First-principles data

Formula & Space group & Theory & Result \\
\hline
V$_{5}$Ru$_{3}$ & Cmmm, No. 65 & DFT-r2SCAN & G-modulus 115 GPa; elastic modulus 297 GPa; Poisson ratio (ν) 0.29; calculated density 8.75 g/cm³; incompressibility K 237 GPa; universal anisotropy index A^U 0.25 \\
NaSrBiBr$_{6}$ & P-31c, No. 163 & r²SCAN+rVV10 & shortest Bi–Br bond length 2.87 Å; shortest Na–Br bond length 2.98 Å; shortest Sr–Br bond length 3.03 Å \\
Rb7SmFe6O2(PO4)8 & P-1 & r²SCAN+U & V/N 14.8 Å3/atom \\
C$_{14}$H$_{14}$N$_{8}$NiO$_{2}$ & P2$_{1}$/c, No. 14 & r²SCAN+rVV10 & electric field gradient (EFG) V$_{zz}$ at nickel nuclei -2.57 ×10²¹ V/m²; electric field gradient asymmetry η at the nickel nucleus 0.12; magnitude of the Ni quadrupole coupling constant 10.1 MHz; highest ν$_{NQR}$(Ni) 5.05 MHz; electric field gradient (EFG) V$_{zz}$ at oxygen nuclei -18.4 ×10²¹ V/m²; electric field gradient asymmetry η at the oxygen nucleus 0.33 \\
Ta$_{2}$FeB$_{2}$ & P4/mbm, No. 127 & DFT-r2SCAN & Fermi-level DOS projected onto Ta 5d orbitals (per eV per Ta atom) 0.43; Fermi-level DOS projected onto Fe 3d orbitals (per eV per Fe atom) 0.48; Fermi-level DOS projected onto B 2p orbitals (per eV per B atom) 0.11 \\
LiBiP2O7 & P21 & DFT-r2SCAN & energy separation between the two highest valence bands 0.01 eV \\
NbWAl6 & P4/mmm & DFT-r2SCAN & CIELAB lightness L* 76; a* 3; yellowness (b*) -5; CIELAB chroma C* 5 \\
PtSn(NH3)4Cl6 & Cmce & r²SCAN+rVV10 shifted to the HSE06 gap & threshold energy for direct absorption of 1 per micrometer 3.38 eV; theoretical absorption onset energy minus bandgap 0.12 eV; threshold energy for direct absorption of 10 per micrometer 5.03 eV; coefficient of direct absorption for 589 nm light 0.00 per μm; ideal solar cell efficiency for a 0.5 μm thick absorber with direct absorption only 1.5 % \\
Ca$_{2}$ZnIn$_{5}$ & I4/mmm, No. 139 & DFT-r2SCAN & real part of the dielectric function at 633 nm -28; imaginary dielectric function ε$_{2}$(633 nm) 16 \\
Li$_{2}$Pb$_{3}$NpSe$_{6}$ & C2/m, No. 12 & r²SCAN+rVV10 & V/N 25.9 Å3/atom \\
Ca2ScPd2 & P4/mbm & DFT-r2SCAN & absorption cross section per unit volume of a small sphere in water from 400 to 700 nm 24 μm²/μm³; absorption cross section per unit volume of a small sphere in water from 700 to 1350 nm 6.5 μm²/μm³ \\
VCr & Imma & DFT-r2SCAN & V/N 12.6 Å3/atom \\
Pt$_{2}$Zn$_{13}$ & P-1, No. 2 & DFT-r2SCAN & G-modulus 38.3 GPa; elastic modulus 101 GPa; Poisson ratio (ν) 0.31; calculated density 9.49 g/cm³; incompressibility K 83.9 GPa; universal anisotropy index A^U 2.8 \\
SrGa$_{4}$O$_{7}$ & C2/c, No. 15 & DFT-r2SCAN & m$_{n}$* at 30° to the bc-plane normal 0.36 m_e; effective electron mass in the b direction 0.38 m_e; m$_{e}$* (30° from [001]) 0.39 m_e \\
Ra$_{3}$VO$_{5}$ & I4/mcm, No. 140 & DFT-HSE06 & maximum absolute site-projected moment within V spheres 0.72 Bohr magnetons \\
B2 RuAl & Pm-3m & DFT-r2SCAN & reflectance (λ = 450 nm) 33 %; reflectance (λ = 550 nm) 23 %; reflectance (λ = 633 nm) 67 %; reflectance (λ = 650 nm) 75 % \\